Simulation summary

Q: What does r²SCAN+rVV10 give for CrOF in #31?
A: The largest local moment is 2.27 μB, the volume magnetization μ_0M is 0.00 T and the ferromagnetic stabilization energy relative to the lowest competing magnetic order is -21 meV per magnetic atom.

Task: estimate the DFT-r2SCAN result for ScMnCo4Al2 in I41/amd.
Answer: largest local moment 3.17 μB, volume magnetization μ_0M 0.00 T, Fermi-level spin polarization magnitude 0.0 % and ferromagnetic stabilization energy relative to the lowest competing magnetic order -9 meV per magnetic atom

Task: estimate the r²SCAN+U result for CrV2O6 in #102.
Answer: largest local moment 2.29 μB, volume magnetization μ_0M 0.53 T and ferromagnetic stabilization energy relative to the lowest competing magnetic order 5 meV per magnetic atom

Task: estimate the DFT-r2SCAN result for Nd2CoCrO6 in P21/c (remark: 4f moments left out).
Answer: largest local moment 2.35 μB, volume magnetization μ_0M 0.31 T and ferromagnetic stabilization energy relative to the lowest competing magnetic order 28 meV per magnetic atom

Q: What does r²SCAN+rVV10 give for wurtzite MnTe?
A: The largest local moment is 4.34 μB, the volume magnetization μ_0M is 0.00 T and the ferromagnetic stabilization energy relative to the lowest competing magnetic order is -100.3 meV per magnetic atom.
When MnTe (NiAs type, P63/mmc) is measured, the ordered moment is 5 μB (for Mn).

Task: estimate the DFT-r2SCAN result for KRuO3 in R-3m.
Answer: largest local moment 1.37 μB, volume magnetization μ_0M 0.00 T and ferromagnetic stabilization energy relative to the lowest competing magnetic order -188 meV per magnetic atom

Task: estimate the DFT-r2SCAN result for Cr2TaWO8 in #65.
Answer: largest local moment 2.42 μB, volume magnetization μ_0M 0.00 T and ferromagnetic stabilization energy relative to the lowest competing magnetic order -17 meV per magnetic atom

Q: What does r²SCAN+U give for Cs2RbMnO4 in #11 (remark: the magnetic order is undecided)?
A: The largest local moment is 1.54 μB, the volume magnetization μ_0M is 0.00 T and the ferromagnetic stabilization energy relative to the lowest competing magnetic order is 0.0 meV per magnetic atom.

Task: estimate the DFT-r2SCAN result for Zr5FeAl4 in #8.
Answer: largest local moment 2.76 μB, volume magnetization μ_0M 0.00 T, Fermi-level spin polarization magnitude 0.0 % and ferromagnetic stabilization energy relative to the lowest competing magnetic order -39 meV per magnetic atom

Task: estimate the DFT-r2SCAN result for VClF2 in #136.
Answer: largest local moment 1.52 μB, volume magnetization μ_0M 0.39 T and ferromagnetic stabilization energy relative to the lowest competing magnetic order 30 meV per magnetic atom

Q: What does DFT-PBEsol give for CrCoSi in #156?
A: The largest local moment is 1.34 μB, the volume magnetization μ_0M is 0.36 T and the Fermi-level spin polarization magnitude is 100 %.

Q: What does r²SCAN+U give for K2CoO3 in #12?
A: The largest local moment is 2.84 μB, the volume magnetization μ_0M is 0.00 T and the ferromagnetic stabilization energy relative to the lowest competing magnetic order is -326 meV per magnetic atom.

Q: What does r²SCAN+U give for Rb2MnCl4 in #139?
A: The largest local moment is 4.47 μB, the volume magnetization μ_0M is 0.00 T and the ferromagnetic stabilization energy relative to the lowest competing magnetic order is -30 meV per magnetic atom.
Measurements on Rb2MnCl4 (I4/mmm) find an ordered moment of 4.4 μB (tetragonal, for Mn, 4.2 K).

Q: What does DFT-r2SCAN give for KMn2CuP2 in I4/mmm?
A: The largest local moment is 3.86 μB, the volume magnetization μ_0M is 0.00 T and the ferromagnetic stabilization energy relative to the lowest competing magnetic order is -478.9 meV per magnetic atom.

Q: What does r²SCAN+rVV10 give for Cs2Co2O5 in #166?
A: The largest local moment is 2.60 μB and the volume magnetization μ_0M is 0.00 T.

Q: What does DFT-r2SCAN give for Na2Fe(SO4)2·2H2O in #2?
A: The largest local moment is 3.43 μB, the volume magnetization μ_0M is 0.00 T and the ferromagnetic stabilization energy relative to the lowest competing magnetic order is -4 meV per magnetic atom.